Computed values

Crystal  Space group  Case  Theory  Remark  Result  expt.
montroydite (mercury monoxide)  -  -  HISS  -  calculated Eg^dir 3.736 eV  -
ordered Mg0.5Zn0.5Te  R3m, rhombohedral  under biaxial strain of -0.75% in the (0001) plane  DFT-HSE06  -  calculated Eg^dir 2.325 eV  -
MgNbPt2 intermetallic  P4/mmm, tetragonal  -  DFT-HSE06  -  elastic stiffness c44 120.4 GPa; Poisson's ratio (Hill) 0.262; speed of sound (longitudinal, polycrystalline) 4.800 km/s; shear sound speed (polycrystalline) 2.728 km/s; elastic-constant Debye temperature TD 360.3 K  -
Ag2CdPbS4 (silver cadmium lead sulfide)  I-42m, tetragonal  -  DFT-r2SCAN  -  E_form -0.35 eV atom⁻¹  -
RuCo3Al4  P4/mmm  -  DFT-PBEsol  -  cell volume per atom 11.8 Å³ per atom  -
Na2CuSbS4  I-42m, tetragonal  -  GW (G₀W₀@HSE06)  -  calculated bandgap energy 2.16 eV  -
Mn5SbAs4  Immm  -  PBEsol+SOC  -  net magnetic moment μ 1.89 μB per atom  -
stannite CZGeSe  -  uniaxially strained by -3.6% along [100]  DFT-r2SCAN  without LO-TO splitting  highest phonon wavenumber at q = 0 (without LO–TO splitting) 268 cm⁻¹  -
SrRuO3  Imma  -  DFT-r2SCAN  -  density 6.477 g/cm3; average nearest-neighbor distance 2.085 Å; lattice parameter a 5.527 Å; unit-cell parameter b 7.814 Å; c 5.621 Å; Ru-site bond length averaged over the 6 nearest neighbours 1.987 Å  SrRuO3 (orthorhombic, Pnma): density 6.484 g/cm³
NbRh2Pd intermetallic  P4/mmm, tetragonal  -  DFT-r2SCAN  -  calculated bandgap energy 0.00 eV  -
Sr2CdBi2  Cmc21  -  TASK  -  directionally averaged hole effective mass (harmonic mean) 0.332 m_e  -
Tl2Se (dithallium selenide)  P-3m1, trigonal  in the unit cell of In2Se  DFT-PBEsol  without LO-TO splitting  highest phonon wavenumber at q = 0 (without LO–TO splitting) 123 cm⁻¹  -
Hf2ZnN  P63/mmc  -  DFT-HSE06  -  cell volume per atom 15.7 Å³ per atom  -
ScHfTaO6 (scandium hafnium tantalum oxide)  P42nm, tetragonal  uniaxially strained by +3% along [100]  DFT (LDA)  -  calculated bandgap energy 3.26 eV  -
Sr3Ga2O6 (strontium gallium oxide)  I4/mmm, tetragonal  -  DFT-PBEsol  -  electron band mass 0.34 m_e  -
ordered Rb0.5K1.5ZnAsH  Pm, monoclinic  uniaxially strained by -3.6% along [001]  evGW@r²SCAN  -  calculated Eg^dir 3.475 eV  -